Pb2Se11 in P1 by r2SCAN+rVV10 -> incompressibility 17 GPa